Simulation summary

compound  space group  case  method  remark  result
CoSi  No. 198  unsupported (110) film with a thickness of 0.62 nm, made, 12 atomic layers, both faces Si-terminated and cut 0.58 Å above the next Co/Si layer, with 3.7 H atoms/nm² adsorbed in an ordered layer on the top face, 300 K, current along [1-10]  PBEsol on rescaled r²SCAN geometries  not checked against measurements; functionals differ widely on its moments  ballistic conductance per width 3.10 G₀/nm; ballistic conductance per cross-sectional area 0.387 ×10¹⁵ S/m²; ratio to the bulk's ballistic conductance per area 5.09; ratio to the bulk's conductivity (at the same constant relaxation time) 5.26; share of the ballistic conductance in the majority spin channel 62 %; ratio to the clean film's ballistic conductance (along the same crystal direction) 0.984
Mo  No. 229  ordered alloy with Ti substituting for 1 of 16 Mo atoms, neutral Mo15Ti cell of symmetry Pm-3m, in tension along [100], other stresses relaxed  RPBE  -  true tensile stress (at 1% tensile strain) 3.38 GPa; true tensile stress (at 2.5% tensile strain) 8.11 GPa; true tensile stress (at 5% tensile strain) 15.1 GPa; true tensile stress (at 7.5% tensile strain) 20.9 GPa; true tensile stress (at 10% tensile strain) 25.1 GPa; true tensile stress (at 12.5% tensile strain) 27.1 GPa
InCl3 + CH3CH(CH3)OH → In(CH3CH(CH3)O)Cl2 + HCl (protonolysis, gas phase)  -  -  ωB97X-D3(BJ)  -  H-Cl distance (new bond in the second product) 1.28 Å; H-Cl Mayer bond order (new bond in the second product) 0.99
aqueous conversion of [Sr(NH2OH)(OH)(H2O)6]⁺ (dodecahedral, singlet, ligand bound by 1 amine N, protonated at O on N) to [Sr(NH2O)(H2O)7]⁺ (dodecahedral, singlet, ligand bound by 1 O on N)  -  balanced by liquid water; ligand, in any protonation state: hydroxylamine  LC-ωPBE-D3(BJ)/SMD//B3LYP-D4 with no outer waters  not checked against measurements  standard Gibbs energy change at 25 °C 13.4 kJ/mol
α-quartz SiO2  P3221  F on O's site next to Sn on Si's site, net spin 0 μB at charge +1 and 1 μB at charge 0, in a metastable form at charge +1  HSE06  it has rearranged away from the named sites; such values missed their lab check  relaxation energy (charge +1, from the geometry of charge 0) 1.84 eV; Huang Rhys factor (charge +1, from the geometry of charge 0) 86; effective phonon energy (charge +1, along the +1/0 configuration coordinate) 18 meV; relaxation energy (charge 0, from the geometry of charge +1) 2.02 eV; Huang Rhys factor (charge 0, from the geometry of charge +1) 100; effective phonon energy (charge 0, along the +1/0 configuration coordinate) 17 meV
monoclinic ZrO2  P21/c  C on O's site next to Ti on Zr's site, charge +2, on the O site with 3 Zr at 2.05 to 2.16 Å, atom: C with 2 O at 1.47 to 1.49 Å, 1 Ti at 1.98 Å and 2 Zr at 2.43 to 2.79 Å, part of the defect  HSE06 ΔSCF on r²SCAN geometries  such values missed their lab check  core-level C 1s binding-energy shift (relative to interstitial C at charge +4) -6.61 eV
free-standing rutile (P42/mnm) GeO2(101) slab with 6 cation layers  -  2×1 cell, with 6 H2O taken up on each face per 46 Å² cell  PBEsol on r²SCAN+rVV10 geometries  not checked against measurements  energy relative to the bulk rutile (P42/mnm) phase and free H2O at 0 K -244.6 meV per cation
initially adsorbate-free β-Si3N4(0001) surface in a rearranged configuration, carrying adsorbed H at 12.0/nm²  -  1.50 nm² cell  r²SCAN+rVV10  a rebuilt layer, which a real surface needn't reach  shift of the vacuum level from the unmodified surface (against the potential deep in the slab) -1.41 eV
gas-phase protolysis Rh(C2H4)2(acac) + N2H4 → Rh(NH2NH)(C2H4)2 + Hacac  -  Hacac: acetylacetone (enol), acac: acetylacetonate  transition-state theory with Eckart tunneling on r²SCAN-D4//ωB97X-D3(BJ)  the same calculation in ωB97M-V missed its lab check on rates; a lower saddle may exist; another path may be far faster  log10 of the rate constant in cm³ molecule⁻¹ s⁻¹ (100 °C, high-pressure limit) -25.9; log10 of the rate constant in cm³ molecule⁻¹ s⁻¹ (200 °C, high-pressure limit) -23.4; log10 of the rate constant in cm³ molecule⁻¹ s⁻¹ (300 °C, high-pressure limit) -21.8; log10 of the rate constant in cm³ molecule⁻¹ s⁻¹ (400 °C, high-pressure limit) -20.6
gas-phase ligand-exchange reaction BBr3 + TiCl4 → BBr2Cl + TiBrCl3  -  -  transition-state theory with Eckart tunneling on ωB97M-V//ωB97X-D3(BJ)  not checked against measurements  log10 of the reaction probability per collision (100 °C, high-pressure limit) -10.0; log10 of the reaction probability per collision (200 °C, high-pressure limit) -9.0; log10 of the reaction probability per collision (300 °C, high-pressure limit) -8.3; log10 of the reaction probability per collision (400 °C, high-pressure limit) -7.9
otherwise clean GaAs(111)A (2×2)  -  reaction C2H5* + H* → C2H6(g) (recombinative desorption) at two bonded surface atoms (Ga-C2H5 and As-H), 1.66 nm² cell  r²SCAN+rVV10  not checked against measurements  reaction energy (to the separated products) -0.39 eV; reaction energy (to the adsorbed products, before desorption) -0.63 eV; desorption energy of the gaseous product 0.24 eV
the gas-phase dissociation IrCp(CO)(thf)⁻ (in loosely held pieces) → IrCp(thf)⁻ (as loosely held pieces) + CO  -  thf: tetrahydrofuran  ωB97M-V//ωB97X-D3(BJ)  not checked against measurements; a ground state's spin is unsure  dissociation energy at 0 K 3.27 eV